Calculated properties

ordered Rb0.8K0.2At (Immm) by r2SCAN+rVV10 → Rb 4p electron count per atom (filled states) 6.0, barycentre of the filled part of the Rb 4p band referenced to the valence band edge E_v -9.81 eV, K 3p electron count per atom (filled states) 6.0, barycentre of the filled part of the K 3p band referenced to the valence band edge E_v -12.68 eV, At 6p electron count per atom (filled states) 5.7, barycentre of the filled part of the At 6p band referenced to the valence band edge E_v -0.53 eV